DFT results

With DFT-r2SCAN, we obtain for AlAuSc (P-62c) ((10-10)-plane biaxial strain: -1.6%) (remark: doubtful) an electronic density of states near the Fermi level (within about 0.4 eV) of 0.395 states/eV per atom and a mean in-plane normal stress in the tension-positive convention of -3.235 GPa.
As measured, Pd3Mn2 (phase not stated) has an ordered moment of 4.1 μB (for Mn, neutron diffraction). With MS-B86bl, we obtain for Pd3Mn2 (I4/mmm) (spin-parallel state) an electronic density of states near the Fermi level (within about 0.4 eV) of 0.447 states/eV per atom, a spin polarization near the Fermi level of -16.44 % and a maximum local spin moment of 4.045 μ_B.